DFT results

glassy Te$_{69}$As$_{31}$ / r2SCAN+rVV10 (remark: a learned potential made the glass; this method failed its lab check; its conductivities tend to be low) / thermal conductivity (Allen-Feldman, 300 K) 0.135 W/(m·K) / thermal diffusivity κ/(ρc) at 300 K 0.112 mm²/s
glassy Se$_{43}$As$_{29}$Ge$_{28}$ / r2SCAN+rVV10 (remark: a learned potential made the glass; this method failed its lab check; its conductivities tend to be low) / thermal conductivity (Allen-Feldman, 300 K) 0.169 W/(m·K) / thermal diffusivity κ/(ρc) at 300 K 0.120 mm²/s
glassy As$_{48}$Se$_{26}$Te$_{18}$Si$_8$ / r2SCAN+rVV10 (remark: a learned potential made the glass; this method failed its lab check; its conductivities tend to be low) / thermal conductivity (Allen-Feldman, 300 K) 0.131 W/(m·K) / thermal diffusivity κ/(ρc) at 300 K 0.0995 mm²/s
glassy As$_{49}$Ge$_{21}$Te$_{20}$S$_{10}$ / r2SCAN+rVV10 (remark: a learned potential made the glass; this method failed its lab check; its conductivities tend to be low) / thermal conductivity (Allen-Feldman, 300 K) 0.159 W/(m·K) / thermal diffusivity κ/(ρc) at 300 K 0.112 mm²/s
amorphous Hf51Ti39Zr10 oxide / r2SCAN+rVV10 (remark: a learned potential made the glass; this method failed its lab check; its conductivities tend to be low) / thermal conductivity (Allen-Feldman, 300 K) 0.885 W/(m·K) / thermal diffusivity κ/(ρc) at 300 K 0.347 mm²/s
glassy Te$_{72}$Ga$_{15}$Sb$_{13}$ / r2SCAN+rVV10 (remark: a learned potential made the glass; this method failed its lab check; its conductivities tend to be low) / thermal conductivity (Allen-Feldman, 300 K) 0.141 W/(m·K) / thermal diffusivity κ/(ρc) at 300 K 0.121 mm²/s
glassy Se$_{84}$Sb$_9$As$_7$ / r2SCAN+rVV10 (remark: a learned potential made the glass; this method failed its lab check; its conductivities tend to be low) / thermal conductivity (Allen-Feldman, 300 K) 0.135 W/(m·K) / thermal diffusivity κ/(ρc) at 300 K 0.105 mm²/s
glassy SnO$_2$-SiO$_2$-Al$_2$O$_3$ (molar ratio 83.3:12.5:4.2) / r2SCAN+rVV10 (remark: a learned potential made the glass; this method failed its lab check; its conductivities tend to be low) / thermal conductivity (Allen-Feldman, 300 K) 0.756 W/(m·K) / thermal diffusivity κ/(ρc) at 300 K 0.314 mm²/s
glassy La$_2$O$_3$-Ta$_2$O$_5$-HfO$_2$-Bi$_2$O$_3$ (molar ratio 42.7:16.2:29.1:12) / r2SCAN+rVV10 (remark: a learned potential made the glass; this method failed its lab check; its conductivities tend to be low) / thermal conductivity (Allen-Feldman, 300 K) 0.686 W/(m·K) / thermal diffusivity κ/(ρc) at 300 K 0.312 mm²/s
amorphous C61Si26N13 at 2.732 g/cm³ / r2SCAN+rVV10 (remark: a learned potential made the glass; this method failed its lab check; its conductivities tend to be low) / thermal conductivity (Allen-Feldman, 300 K) 1.36 W/(m·K) / thermal diffusivity κ/(ρc) at 300 K 0.677 mm²/s
glassy La$_2$O$_3$-HfO$_2$-Al$_2$O$_3$ (molar ratio 27.6:50.7:21.6) / r2SCAN+rVV10 (remark: a learned potential made the glass; this method failed its lab check; its conductivities tend to be low) / thermal conductivity (Allen-Feldman, 300 K) 0.743 W/(m·K) / thermal diffusivity κ/(ρc) at 300 K 0.330 mm²/s
amorphous Sb35Ge7Se58 / r2SCAN+rVV10 (remark: a learned potential made the glass; this method failed its lab check; its conductivities tend to be low) / thermal conductivity (Allen-Feldman, 300 K) 0.163 W/(m·K) / thermal diffusivity κ/(ρc) at 300 K 0.126 mm²/s
amorphous As18Se82 / r2SCAN+rVV10 (remark: a learned potential made the glass; this method failed its lab check; its conductivities tend to be low) / thermal conductivity (Allen-Feldman, 300 K) 0.141 W/(m·K) / thermal diffusivity κ/(ρc) at 300 K 0.109 mm²/s
glassy C$_{0.54}$H$_{0.46}$ (1.783 g/cm3) / r2SCAN+rVV10 (remark: a learned potential made the glass; this method failed its lab check; its conductivities tend to be low) / thermal conductivity (Allen-Feldman, 300 K) 0.936 W/(m·K) / thermal diffusivity κ/(ρc) at 300 K 0.505 mm²/s
amorphous Zr95La5 oxynitride with 20% N / r2SCAN+rVV10 (remark: a learned potential made the glass; this method failed its lab check; its conductivities tend to be low) / thermal conductivity (Allen-Feldman, 300 K) 0.993 W/(m·K) / thermal diffusivity κ/(ρc) at 300 K 0.409 mm²/s
glassy ZnO-SnO$_2$ (25 mol% SnO$_2$, balance ZnO) / r2SCAN+rVV10 (remark: a learned potential made the glass; this method failed its lab check; its conductivities tend to be low) / thermal conductivity (Allen-Feldman, 300 K) 0.776 W/(m·K) / thermal diffusivity κ/(ρc) at 300 K 0.292 mm²/s
glassy Hf$_{0.58}$Al$_{0.42}$O$_{1.61}$N$_{0.12}$ / r2SCAN+rVV10 (remark: a learned potential made the glass; this method failed its lab check; its conductivities tend to be low) / thermal conductivity (Allen-Feldman, 300 K) 0.848 W/(m·K) / thermal diffusivity κ/(ρc) at 300 K 0.335 mm²/s
glassy HfO$_2$-BaO-Al$_2$O$_3$ (molar ratio 82.7:12.6:4.7) / r2SCAN+rVV10 (remark: a learned potential made the glass; this method failed its lab check; its conductivities tend to be low) / thermal conductivity (Allen-Feldman, 300 K) 0.728 W/(m·K) / thermal diffusivity κ/(ρc) at 300 K 0.309 mm²/s
glassy HfO$_2$-TeO$_2$ (molar ratio 42:58) / r2SCAN+rVV10 (remark: a learned potential made the glass; this method failed its lab check; its conductivities tend to be low) / thermal conductivity (Allen-Feldman, 300 K) 0.539 W/(m·K) / thermal diffusivity κ/(ρc) at 300 K 0.257 mm²/s
glassy Te$_{54}$Cu$_{30}$As$_{10}$Se$_6$ / r2SCAN+rVV10 (remark: a learned potential made the glass; this method failed its lab check; its conductivities tend to be low) / thermal conductivity (Allen-Feldman, 300 K) 0.196 W/(m·K) / thermal diffusivity κ/(ρc) at 300 K 0.128 mm²/s
glassy Hf$_{0.75}$Si$_{0.25}$O$_{1.56}$N$_{0.3}$ / r2SCAN+rVV10 (remark: a learned potential made the glass; this method failed its lab check; its conductivities tend to be low) / thermal conductivity (Allen-Feldman, 300 K) 0.717 W/(m·K) / thermal diffusivity κ/(ρc) at 300 K 0.304 mm²/s
glassy Ge$_{30}$Te$_{26}$S$_{24}$Se$_{20}$ / r2SCAN+rVV10 (remark: a learned potential made the glass; this method failed its lab check; its conductivities tend to be low) / thermal conductivity (Allen-Feldman, 300 K) 0.142 W/(m·K) / thermal diffusivity κ/(ρc) at 300 K 0.113 mm²/s
glassy SiO$_2$-Al$_2$O$_3$-CaO (molar ratio 85.1:6.4:8.5) / r2SCAN+rVV10 (remark: a learned potential made the glass; this method failed its lab check; its conductivities tend to be low) / thermal conductivity (Allen-Feldman, 300 K) 0.937 W/(m·K) / thermal diffusivity κ/(ρc) at 300 K 0.540 mm²/s
amorphous Si39Ge25S36 / r2SCAN+rVV10 (remark: a learned potential made the glass; this method failed its lab check; its conductivities tend to be low) / thermal conductivity (Allen-Feldman, 300 K) 0.320 W/(m·K) / thermal diffusivity κ/(ρc) at 300 K 0.205 mm²/s
glassy ZrO$_2$-Al$_2$O$_3$-TiO$_2$-SiO$_2$ (molar ratio 40.5:15.6:24.3:19.7) / r2SCAN+rVV10 (remark: a learned potential made the glass; this method failed its lab check; its conductivities tend to be low) / thermal conductivity (Allen-Feldman, 300 K) 1.01 W/(m·K) / thermal diffusivity κ/(ρc) at 300 K 0.428 mm²/s
glassy Te$_{62}$Ge$_{38}$ / r2SCAN+rVV10 (remark: a learned potential made the glass; this method failed its lab check; its conductivities tend to be low) / thermal conductivity (Allen-Feldman, 300 K) 0.144 W/(m·K) / thermal diffusivity κ/(ρc) at 300 K 0.117 mm²/s
glassy Ge$_{46}$Se$_{34}$Si$_{15}$Te$_5$ / r2SCAN+rVV10 (remark: a learned potential made the glass; this method failed its lab check; its conductivities tend to be low) / thermal conductivity (Allen-Feldman, 300 K) 0.214 W/(m·K) / thermal diffusivity κ/(ρc) at 300 K 0.147 mm²/s
glassy Se$_{29}$Te$_{27}$S$_{26}$Ge$_{18}$ / r2SCAN+rVV10 (remark: a learned potential made the glass; this method failed its lab check; its conductivities tend to be low) / thermal conductivity (Allen-Feldman, 300 K) 0.136 W/(m·K) / thermal diffusivity κ/(ρc) at 300 K 0.109 mm²/s
glassy In$_2$O$_3$-ZnO (35.1 mol% In$_2$O$_3$, balance ZnO) / r2SCAN+rVV10 (remark: a learned potential made the glass; this method failed its lab check; its conductivities tend to be low) / thermal conductivity (Allen-Feldman, 300 K) 0.793 W/(m·K) / thermal diffusivity κ/(ρc) at 300 K 0.304 mm²/s
glassy Si$_{0.88}$Zr$_{0.12}$O$_{0.32}$N$_{1.12}$ / r2SCAN+rVV10 (remark: a learned potential made the glass; this method failed its lab check; its conductivities tend to be low) / thermal conductivity (Allen-Feldman, 300 K) 1.16 W/(m·K) / thermal diffusivity κ/(ρc) at 300 K 0.554 mm²/s
amorphous Ta50Ti50 oxide / r2SCAN+rVV10 (remark: a learned potential made the glass; this method failed its lab check; its conductivities tend to be low) / thermal conductivity (Allen-Feldman, 300 K) 0.840 W/(m·K) / thermal diffusivity κ/(ρc) at 300 K 0.345 mm²/s
amorphous As21Ge21S58 / r2SCAN+rVV10 (remark: a learned potential made the glass; this method failed its lab check; its conductivities tend to be low) / thermal conductivity (Allen-Feldman, 300 K) 0.200 W/(m·K) / thermal diffusivity κ/(ρc) at 300 K 0.145 mm²/s